Relaxed structures from a DFT study of chd adsorbed on Ru(0001) precovered with 1.9 (MeCp) per nm²

They can include metastable forms and reference structures, such as a clean host or a free molecule. Learned potentials proposed many of the starting structures, and made any amorphous part.

A slab (C24H29Ru100), relaxed in rev-vdW-DF2 with the first 50 atoms held:
153
Lattice="13.5531 0 0 -6.7765 11.7373 0 0 0 25" pbc="T T F"
Ru 0 1.565 6
Ru 2.711 1.565 6
Ru 5.421 1.565 6
Ru 8.132 1.565 6
Ru 10.842 1.565 6
Ru -1.355 3.912 6
Ru 1.355 3.912 6
Ru 4.066 3.912 6
Ru 6.777 3.912 6
Ru 9.487 3.912 6
Ru -2.711 6.26 6
Ru 0 6.26 6
Ru 2.711 6.26 6
Ru 5.421 6.26 6
Ru 8.132 6.26 6
Ru -4.066 8.607 6
Ru -1.355 8.607 6
Ru 1.355 8.607 6
Ru 4.066 8.607 6
Ru 6.776 8.607 6
Ru -5.421 10.955 6
Ru -2.711 10.955 6
Ru 0 10.955 6
Ru 2.711 10.955 6
Ru 5.421 10.955 6
Ru 1.355 0.782 8.138
Ru 4.066 0.782 8.138
Ru 6.777 0.782 8.138
Ru 9.487 0.782 8.138
Ru 12.198 0.782 8.138
Ru 0 3.13 8.138
Ru 2.711 3.13 8.138
Ru 5.421 3.13 8.138
Ru 8.132 3.13 8.138
Ru 10.843 3.13 8.138
Ru -1.355 5.477 8.138
Ru 1.355 5.477 8.138
Ru 4.066 5.477 8.138
Ru 6.777 5.477 8.138
Ru 9.487 5.477 8.138
Ru -2.711 7.825 8.138
Ru 0 7.825 8.138
Ru 2.711 7.825 8.138
Ru 5.421 7.825 8.138
Ru 8.132 7.825 8.138
Ru -4.066 10.172 8.138
Ru -1.355 10.172 8.138
Ru 1.355 10.172 8.138
Ru 4.066 10.172 8.138
Ru 6.777 10.172 8.138
Ru 9.48 3.914 10.245
Ru -0.004 1.564 10.276
Ru 2.701 1.561 10.28
Ru 5.419 1.565 10.291
Ru 8.133 1.554 10.26
Ru 10.842 1.568 10.295
Ru -1.353 3.921 10.267
Ru 1.354 3.916 10.259
Ru 4.062 3.918 10.267
Ru 6.764 3.914 10.266
Ru -2.704 6.252 10.27
Ru -0.002 6.262 10.284
Ru 2.715 6.253 10.274
Ru 5.418 6.256 10.261
Ru 8.139 6.26 10.28
Ru -4.059 8.611 10.281
Ru -1.351 8.614 10.272
Ru 1.358 8.61 10.294
Ru 4.07 8.597 10.265
Ru 6.783 8.618 10.271
Ru -5.413 10.959 10.264
Ru -2.707 10.955 10.262
Ru 0.008 10.953 10.271
Ru 2.702 10.953 10.266
Ru 5.423 10.961 10.263
Ru 4.051 0.798 12.324
Ru 12.191 0.779 12.32
Ru 5.402 3.124 12.306
Ru 8.114 3.126 12.298
Ru 0.022 3.163 12.315
Ru 2.695 3.16 12.314
Ru 1.373 5.476 12.328
Ru -2.694 7.842 12.317
Ru 0.019 7.815 12.327
Ru 2.682 7.805 12.315
Ru 5.401 7.828 12.344
Ru 8.166 7.813 12.312
Ru -1.367 10.154 12.322
Ru 4.086 10.166 12.317
Ru 1.354 0.822 12.4
Ru 6.748 0.796 12.427
Ru 9.48 0.769 12.354
Ru 10.858 3.124 12.376
Ru 6.775 5.455 12.371
Ru 9.518 5.473 12.365
Ru -4.067 10.13 12.383
Ru 1.35 10.151 12.429
Ru 6.813 10.17 12.369
Ru -1.317 5.5 12.458
Ru 4.065 5.466 12.471
H 3.691 0.767 14.402
C 10.011 3.944 14.42
C 6.567 6.742 14.403
C 7.42 10.325 14.443
C 0.433 0.023 14.468
C 8.962 0.629 14.464
C 7.567 1.121 14.485
C 11.364 3.425 14.471
C -1.288 4.597 14.533
C 6.358 5.312 14.498
C 10.046 5.406 14.471
C 5.277 7.426 14.452
C -4.695 9.909 14.467
C 0.724 10.504 14.545
C 2.103 10.899 14.538
C -0.101 11.729 14.514
C 1.513 0.96 14.582
C 4.896 5.083 14.601
C -2.08 5.798 14.57
C 4.254 6.365 14.556
H 4.181 10.222 14.559
H 12.965 0.385 14.679
H 7.496 7.23 14.713
H -4.599 8.843 14.742
H 9.145 3.373 14.761
H 5.677 0.028 14.949
H 1.218 1.974 14.875
H 7.29 2.097 14.892
H -2.198 7.94 14.944
H 9.735 1.141 15.049
H 11.614 2.48 14.961
H 4.8 2.948 14.994
H -0.286 4.543 14.964
H 7.066 4.649 15.001
H 9.294 5.954 15.05
H 3.264 6.542 14.982
H 5.171 8.36 15.004
H 0.378 9.572 14.997
H 6.697 9.73 15.022
C 2.858 0.506 15.123
H 2.979 9.022 15.149
C 3.221 10.093 15.121
H 3.267 3.812 15.248
H -0.593 7.226 15.223
C -1.674 7.04 15.317
C 4.36 3.895 15.353
C -3.863 10.75 15.437
H -2.818 10.398 15.46
H 3.113 1.099 16.021
H 3.441 10.44 16.15
H 4.604 3.994 16.429
H -1.922 6.929 16.39
H -4.273 10.598 16.459

A slab (C24H29Ru100), relaxed in rev-vdW-DF2 with the first 50 atoms held:
153
Lattice="13.5531 0 0 -6.7765 11.7373 0 0 0 25" pbc="T T F"
Ru 0 1.565 6
Ru 2.711 1.565 6
Ru 5.421 1.565 6
Ru 8.132 1.565 6
Ru 10.842 1.565 6
Ru -1.355 3.912 6
Ru 1.355 3.912 6
Ru 4.066 3.912 6
Ru 6.777 3.912 6
Ru 9.487 3.912 6
Ru -2.711 6.26 6
Ru 0 6.26 6
Ru 2.711 6.26 6
Ru 5.421 6.26 6
Ru 8.132 6.26 6
Ru -4.066 8.607 6
Ru -1.355 8.607 6
Ru 1.355 8.607 6
Ru 4.066 8.607 6
Ru 6.776 8.607 6
Ru -5.421 10.955 6
Ru -2.711 10.955 6
Ru 0 10.955 6
Ru 2.711 10.955 6
Ru 5.421 10.955 6
Ru 1.355 0.782 8.138
Ru 4.066 0.782 8.138
Ru 6.777 0.782 8.138
Ru 9.487 0.782 8.138
Ru 12.198 0.782 8.138
Ru 0 3.13 8.138
Ru 2.711 3.13 8.138
Ru 5.421 3.13 8.138
Ru 8.132 3.13 8.138
Ru 10.843 3.13 8.138
Ru -1.355 5.477 8.138
Ru 1.355 5.477 8.138
Ru 4.066 5.477 8.138
Ru 6.777 5.477 8.138
Ru 9.487 5.477 8.138
Ru -2.711 7.825 8.138
Ru 0 7.825 8.138
Ru 2.711 7.825 8.138
Ru 5.421 7.825 8.138
Ru 8.132 7.825 8.138
Ru -4.066 10.172 8.138
Ru -1.355 10.172 8.138
Ru 1.355 10.172 8.138
Ru 4.066 10.172 8.138
Ru 6.777 10.172 8.138
Ru -1.351 3.911 10.248
Ru -0.005 1.553 10.256
Ru 2.714 1.565 10.297
Ru 5.418 1.552 10.253
Ru 8.124 1.558 10.287
Ru 10.839 1.563 10.284
Ru 1.367 3.914 10.269
Ru 4.07 3.911 10.254
Ru 6.78 3.909 10.256
Ru 9.486 3.918 10.266
Ru -2.72 6.252 10.266
Ru -0.005 6.267 10.278
Ru 2.719 6.266 10.256
Ru 5.414 6.254 10.276
Ru 8.136 6.262 10.28
Ru -4.065 8.612 10.263
Ru -1.356 8.609 10.287
Ru 1.351 8.601 10.264
Ru 4.061 8.593 10.271
Ru 6.774 8.61 10.288
Ru -5.422 10.95 10.273
Ru 5.431 10.949 10.265
Ru -2.705 10.962 10.263
Ru -0.007 10.958 10.29
Ru 2.706 10.955 10.284
Ru 4.109 0.807 12.331
Ru 9.501 0.76 12.32
Ru 0.016 3.12 12.297
Ru 2.746 3.129 12.316
Ru 8.11 3.148 12.317
Ru 5.454 3.158 12.302
Ru 1.345 5.463 12.344
Ru 6.768 5.475 12.317
Ru -2.734 7.832 12.314
Ru -0.032 7.816 12.312
Ru 5.451 7.815 12.312
Ru 8.12 7.816 12.321
Ru -4.058 10.145 12.31
Ru 1.395 10.17 12.333
Ru 4.058 10.171 12.319
Ru 1.395 0.793 12.408
Ru 12.204 0.758 12.357
Ru 10.832 3.113 12.382
Ru -1.385 5.473 12.355
Ru 4.083 5.453 12.447
Ru 2.754 7.808 12.387
Ru 6.789 0.804 12.45
Ru 9.449 5.495 12.457
Ru -1.31 10.118 12.489
Ru 6.797 10.145 12.454
H 1.589 9.923 14.234
C 5.459 0.432 14.397
C -1.945 3.856 14.432
C 1.62 6.705 14.413
C 1.502 0.07 14.499
C 12.736 0.59 14.458
C 0.549 1.15 14.463
C 10.242 3.387 14.476
C 9.378 4.587 14.525
C 3.078 4.876 14.499
C -1.928 5.325 14.461
C 1.659 5.256 14.459
C 2.98 7.233 14.486
C -6.037 10.539 14.54
C -1.67 10.765 14.547
C 6.825 0.86 14.617
H 4.654 1.178 14.558
C 10.211 5.761 14.561
C 3.898 6.061 14.575
C -0.638 9.777 14.6
C 6.114 10.861 14.551
H 0.744 7.278 14.728
H -1.103 3.262 14.79
H 4.067 10.169 14.772
H 6.937 1.91 14.915
H 0.784 2.144 14.851
H 9.949 2.44 14.935
H 3.415 3.912 14.892
H 0.883 4.657 14.938
H -3.174 7.9 14.93
H -2.681 10.513 14.88
H 2.489 0.172 14.951
H 11.944 1.067 15.047
H 8.375 4.568 14.96
H -0.952 8.793 14.964
H 7.912 9.634 15.004
C 0.771 10.181 14.996
H -1.166 5.849 15.051
H 5.856 6.881 15.064
H 3.188 8.132 15.071
H 8.762 7.223 15.228
H 5.314 8.971 15.228
C 5.066 10.039 15.241
H 8.758 0.206 15.334
H 5.692 5.138 15.335
C -3.713 7.012 15.311
C 5.157 6.098 15.403
C 0.921 11.646 15.409
H 1.106 9.526 15.823
H 4.967 10.37 16.294
H -3.456 6.897 16.383
H 4.91 6.288 16.465
H 0.639 11.735 16.48

A slab (C24H29Ru100), relaxed in rev-vdW-DF2 with the first 50 atoms held:
153
Lattice="13.5531 0 0 -6.7765 11.7373 0 0 0 25" pbc="T T F"
Ru 0 1.565 6
Ru 2.711 1.565 6
Ru 5.421 1.565 6
Ru 8.132 1.565 6
Ru 10.842 1.565 6
Ru -1.355 3.912 6
Ru 1.355 3.912 6
Ru 4.066 3.912 6
Ru 6.777 3.912 6
Ru 9.487 3.912 6
Ru -2.711 6.26 6
Ru 0 6.26 6
Ru 2.711 6.26 6
Ru 5.421 6.26 6
Ru 8.132 6.26 6
Ru -4.066 8.607 6
Ru -1.355 8.607 6
Ru 1.355 8.607 6
Ru 4.066 8.607 6
Ru 6.776 8.607 6
Ru -5.421 10.955 6
Ru -2.711 10.955 6
Ru 0 10.955 6
Ru 2.711 10.955 6
Ru 5.421 10.955 6
Ru 1.355 0.782 8.138
Ru 4.066 0.782 8.138
Ru 6.777 0.782 8.138
Ru 9.487 0.782 8.138
Ru 12.198 0.782 8.138
Ru 0 3.13 8.138
Ru 2.711 3.13 8.138
Ru 5.421 3.13 8.138
Ru 8.132 3.13 8.138
Ru 10.843 3.13 8.138
Ru -1.355 5.477 8.138
Ru 1.355 5.477 8.138
Ru 4.066 5.477 8.138
Ru 6.777 5.477 8.138
Ru 9.487 5.477 8.138
Ru -2.711 7.825 8.138
Ru 0 7.825 8.138
Ru 2.711 7.825 8.138
Ru 5.421 7.825 8.138
Ru 8.132 7.825 8.138
Ru -4.066 10.172 8.138
Ru -1.355 10.172 8.138
Ru 1.355 10.172 8.138
Ru 4.066 10.172 8.138
Ru 6.777 10.172 8.138
Ru 10.852 1.56 10.242
Ru 0.006 1.566 10.269
Ru 2.715 1.567 10.271
Ru 5.421 1.572 10.255
Ru 8.135 1.577 10.261
Ru -1.36 3.919 10.287
Ru 1.364 3.912 10.26
Ru 4.06 3.906 10.269
Ru 6.776 3.916 10.284
Ru 9.481 3.913 10.277
Ru -2.715 6.267 10.287
Ru -0.008 6.269 10.274
Ru 2.707 6.258 10.26
Ru 5.417 6.27 10.285
Ru 8.134 6.261 10.27
Ru -4.07 8.613 10.263
Ru -1.358 8.612 10.259
Ru 1.357 8.608 10.268
Ru 4.063 8.607 10.253
Ru 6.774 8.598 10.264
Ru -5.427 10.949 10.301
Ru -2.705 10.948 10.277
Ru 5.435 10.938 10.287
Ru 0.009 10.96 10.274
Ru 2.706 10.961 10.289
Ru 1.382 0.766 12.322
Ru 4.087 0.795 12.319
Ru 6.752 0.825 12.313
Ru 12.222 0.777 12.313
Ru 0.01 3.111 12.338
Ru 5.413 3.127 12.322
Ru -1.382 5.489 12.315
Ru 4.083 5.464 12.305
Ru 6.752 5.458 12.314
Ru 9.473 5.508 12.321
Ru 2.717 7.821 12.313
Ru 8.163 7.806 12.348
Ru -4.048 10.208 12.314
Ru 1.373 10.167 12.331
Ru 4.043 10.159 12.321
Ru 9.476 0.785 12.35
Ru 10.83 3.132 12.373
Ru 1.384 5.473 12.379
Ru -2.701 7.836 12.446
Ru 0.005 7.822 12.36
Ru -1.342 10.212 12.374
Ru 6.811 10.174 12.443
Ru 2.728 3.117 12.464
Ru 8.108 3.166 12.468
Ru 5.381 7.795 12.471
C 7.143 8.731 14.313
H 3.934 10.365 14.255
C 10.484 1.792 14.386
C 0.37 4.58 14.411
H 8.172 8.314 14.444
C -0.276 9.351 14.415
C 9.177 1.142 14.454
C 8.184 2.233 14.533
C 1.78 2.71 14.531
C 0.368 3.121 14.454
C 10.319 3.236 14.477
C 1.735 5.061 14.498
C -1.907 7.66 14.533
C 6.055 7.776 14.516
C -0.445 7.904 14.469
C -2.572 8.939 14.515
C -1.564 10.019 14.512
C 8.862 3.501 14.581
C 2.623 3.874 14.594
C 4.706 8.252 14.572
C 6.929 10.13 14.621
H 11.403 1.285 14.696
H -0.496 5.173 14.721
H 0.655 9.844 14.728
H 2.083 1.74 14.936
H 6.31 6.773 14.867
H 3.962 7.53 14.926
H -5.731 10.696 14.913
H 9.034 0.204 14.997
H 7.192 2.091 14.968
H -0.409 2.569 14.988
H 11.037 3.857 15.021
H 8.769 5.633 15.012
H 1.998 5.991 15.01
H -2.334 6.781 15.019
H 0.263 7.285 15.023
H -3.558 9.104 14.957
C 4.453 9.688 15.012
H 4.091 0.055 15.053
H 4.535 4.779 15.082
H 5.852 0.226 15.2
H 4.492 3.013 15.27
H 7.253 4.744 15.304
C -1.76 11.261 15.34
C 3.899 3.932 15.394
C 8.35 4.676 15.371
C 5.719 10.4 15.493
H 5.54 11.482 15.588
H 3.692 9.679 15.816
H 8.628 4.561 16.436
H -1.826 11.007 16.416
H 3.664 4.057 16.469
H 5.947 10.033 16.515

A slab (C24H29Ru100), relaxed in rev-vdW-DF2 with the first 50 atoms held:
153
Lattice="13.5531 0 0 -6.7765 11.7373 0 0 0 25" pbc="T T F"
Ru 0 1.565 6
Ru 2.711 1.565 6
Ru 5.421 1.565 6
Ru 8.132 1.565 6
Ru 10.842 1.565 6
Ru -1.355 3.912 6
Ru 1.355 3.912 6
Ru 4.066 3.912 6
Ru 6.777 3.912 6
Ru 9.487 3.912 6
Ru -2.711 6.26 6
Ru 0 6.26 6
Ru 2.711 6.26 6
Ru 5.421 6.26 6
Ru 8.132 6.26 6
Ru -4.066 8.607 6
Ru -1.355 8.607 6
Ru 1.355 8.607 6
Ru 4.066 8.607 6
Ru 6.776 8.607 6
Ru -5.421 10.955 6
Ru -2.711 10.955 6
Ru 0 10.955 6
Ru 2.711 10.955 6
Ru 5.421 10.955 6
Ru 1.355 0.782 8.138
Ru 4.066 0.782 8.138
Ru 6.777 0.782 8.138
Ru 9.487 0.782 8.138
Ru 12.198 0.782 8.138
Ru 0 3.13 8.138
Ru 2.711 3.13 8.138
Ru 5.421 3.13 8.138
Ru 8.132 3.13 8.138
Ru 10.843 3.13 8.138
Ru -1.355 5.477 8.138
Ru 1.355 5.477 8.138
Ru 4.066 5.477 8.138
Ru 6.777 5.477 8.138
Ru 9.487 5.477 8.138
Ru -2.711 7.825 8.138
Ru 0 7.825 8.138
Ru 2.711 7.825 8.138
Ru 5.421 7.825 8.138
Ru 8.132 7.825 8.138
Ru -4.066 10.172 8.138
Ru -1.355 10.172 8.138
Ru 1.355 10.172 8.138
Ru 4.066 10.172 8.138
Ru 6.777 10.172 8.138
Ru 4.071 3.914 10.25
Ru 0.002 1.569 10.283
Ru 2.71 1.568 10.278
Ru 5.419 1.562 10.267
Ru 8.128 1.56 10.296
Ru 10.842 1.563 10.267
Ru -1.355 3.912 10.254
Ru 1.351 3.918 10.267
Ru 6.778 3.917 10.276
Ru 9.489 3.913 10.266
Ru -2.708 6.252 10.286
Ru 0.009 6.255 10.27
Ru 2.714 6.264 10.271
Ru 5.424 6.267 10.288
Ru 8.133 6.251 10.269
Ru -4.074 8.601 10.268
Ru -1.346 8.608 10.277
Ru 1.354 8.61 10.251
Ru 4.068 8.62 10.284
Ru 6.773 8.613 10.26
Ru -5.417 10.951 10.276
Ru -2.7 10.956 10.27
Ru -0.006 10.953 10.269
Ru 2.703 10.955 10.266
Ru 5.419 10.951 10.268
Ru 1.359 0.782 12.306
Ru 6.793 0.8 12.32
Ru 9.45 0.783 12.334
Ru 12.182 0.8 12.335
Ru 2.727 3.138 12.339
Ru 5.426 3.114 12.312
Ru 8.139 3.108 12.334
Ru 10.836 3.141 12.321
Ru -1.362 5.474 12.315
Ru 4.059 5.504 12.323
Ru -2.655 7.804 12.314
Ru 0.029 7.827 12.319
Ru 5.393 7.806 12.31
Ru 2.701 7.853 12.319
Ru 1.346 10.149 12.32
Ru -4.064 10.162 12.337
Ru 4.073 0.768 12.428
Ru 0.014 3.154 12.439
Ru 6.749 5.448 12.402
Ru 1.367 5.515 12.411
Ru 9.533 5.492 12.375
Ru 8.156 7.78 12.37
Ru -1.328 10.164 12.43
Ru 4.041 10.165 12.42
Ru 6.75 10.17 12.425
H 8.084 3.324 14.393
C 2.338 3.364 14.444
C 8.307 7.088 14.437
C -3.722 10.396 14.443
C 3.324 0.107 14.489
C 4.743 0.319 14.543
C 12.11 0.491 14.453
C 0.925 2.931 14.504
C 0.085 4.097 14.538
C 2.305 4.829 14.452
C 9.419 6.089 14.468
C 6.976 6.501 14.477
C -2.406 9.745 14.475
C 6.025 9.964 14.534
C 6.488 11.325 14.48
C 4.15 11.37 14.467
C 6.756 5.089 14.576
C 0.944 5.304 14.556
C 4.539 9.982 14.57
C -1.358 10.736 14.572
H -3.178 6.57 14.739
H 6.126 7.16 14.701
H 3.157 5.433 14.788
H -2.271 8.72 14.834
H 3.172 11.732 14.802
H 2.607 0.822 14.887
H 5.739 4.798 14.868
H -6.086 11.624 14.851
H 5.207 1.202 14.989
H 12.105 1.455 14.965
H 0.628 1.985 14.953
H 3.116 2.844 15.012
H -0.914 4.108 14.982
H 8.437 8.014 15.019
H 6.595 9.177 15.031
H -4.561 9.969 14.999
C 7.853 4.18 15.099
H -0.433 6.9 15.061
H 3.951 7.955 15.099
H 0.671 11.26 15.113
H 1.288 7.325 15.23
H 0.298 9.524 15.249
H 2.684 9.18 15.318
H 9.997 4.213 15.418
C 9.15 4.92 15.418
C 0.557 6.515 15.363
C 3.764 8.997 15.407
C -0.111 10.534 15.392
H 7.483 3.643 15.993
H 9.07 5.33 16.448
H 0.512 6.261 16.439
H 4.046 9.098 16.473
H -0.336 10.668 16.468
